Computed values

Q: What does r2SCAN+D3(BJ)-ATM give for CdHg$_{5}$Se$_{2}$Te$_{4}$ in C2?
A: The mixing energy relative to Hg$_{3}$SeTe$_{2}$ and Cd$_{3}$SeTe$_{2}$ in the I-4m2 structure is -1.410 meV/atom.